a test of r2SCAN's magnetic order (no splitting calculated) run on CrSbSe3 [Pnma, orthorhombic] finished: HSE06-calculated average altermagnetic (AM) splitting of opposite-spin bands = 0.000 eV
a study of an altermagnet's splitting in HSE06 (with r2SCAN+rVV10's k-mesh correction) run on AlRuO4 [I41md, tetragonal] finished: HSE06-calculated average altermagnetic (AM) splitting of opposite-spin bands = 0.155 eV
a study of an altermagnet's splitting in HSE06 (with r2SCAN's k-mesh correction) run on NaCrF4 [P21/c, monoclinic] finished: HSE06-calculated average altermagnetic (AM) splitting of opposite-spin bands = 0.006 eV
a test of r2SCAN's magnetic order (no splitting calculated) run on diaspore-type Fe(OH)F finished: HSE06-calculated average altermagnetic (AM) splitting of opposite-spin bands = 0.000 eV
a test of r2SCAN+rVV10's magnetic order (no splitting calculated) run on Ti2ClF5 [Amm2, orthorhombic] finished: HSE06-calculated average altermagnetic (AM) splitting of opposite-spin bands = 0.000 eV
a study of an altermagnet's splitting in HSE06 (with r2SCAN's k-mesh correction) run on Sr2InRuO6 [P42/n, tetragonal] (remark: from a coarse k-mesh) finished: HSE06-calculated average altermagnetic (AM) splitting of opposite-spin bands = 0.017 eV
a study of an altermagnet's splitting in HSE06 (with r2SCAN+U's k-mesh correction) run on NiMoO(PO4) [C2/c, monoclinic] (remark: from a coarse k-mesh) finished: HSE06-calculated average altermagnetic (AM) splitting of opposite-spin bands = 0.126 eV
a test of r2SCAN+U's magnetic order (no splitting calculated) run on K4MgCr2F11 [Pmma, orthorhombic] finished: HSE06-calculated average altermagnetic (AM) splitting of opposite-spin bands = 0.000 eV
a study of an altermagnet's splitting in HSE06 (with r2SCAN+U's k-mesh correction) run on NiMn2Cl6 [Pnnm, orthorhombic] finished: HSE06-calculated average altermagnetic (AM) splitting of opposite-spin bands = 0.086 eV
a test of r2SCAN+U's magnetic order (no splitting calculated) run on MnRuO4 [P21/c] finished: HSE06-calculated average altermagnetic (AM) splitting of opposite-spin bands = 0.000 eV
a study of an altermagnet's splitting in HSE06 (with r2SCAN+U+rVV10's k-mesh correction) run on Mn2CrI6 [Pnnm, orthorhombic] finished: HSE06-calculated average altermagnetic (AM) splitting of opposite-spin bands = 0.049 eV
a test of r2SCAN+U's magnetic order (no splitting calculated) run on Mo2O5 [P21/m, monoclinic] finished: HSE06-calculated average altermagnetic (AM) splitting of opposite-spin bands = 0.000 eV
a test of r2SCAN+U's magnetic order (no splitting calculated) run on Y2MnFeO6 [P31m, trigonal] finished: HSE06-calculated average altermagnetic (AM) splitting of opposite-spin bands = 0.000 eV
a test of r2SCAN+U's magnetic order (no splitting calculated) run on BaNiF4 [Cmc21, orthorhombic] finished: HSE06-calculated average altermagnetic (AM) splitting of opposite-spin bands = 0.000 eV
a test of r2SCAN's magnetic order (no splitting calculated) run on double perovskite LiLa2OsO6 finished: HSE06-calculated average altermagnetic (AM) splitting of opposite-spin bands = 0.000 eV
a test of r2SCAN+U's magnetic order (no splitting calculated) run on o-DyMnO3 finished: HSE06-calculated average altermagnetic (AM) splitting of opposite-spin bands = 0.000 eV